Simulation summary

When a freestanding (101)-oriented tetragonal HfO2 (P42/nmc) thin film with a thickness of 5 cation layers (indexed on a 3.6 × 3.6 × 5.2 Å cell, with 5 H2O taken up on each face per 45 Å² cell) is calculated with r2SCAN on r2SCAN+rVV10 geometries (remark: not checked against measurements; it may have no barrier to the lower form; some molecules are loosely bound and turn easily; sensitive to the arrangement of H; only metastable), the absolute value of the vacuum-level discontinuity across the film is 0.00 eV.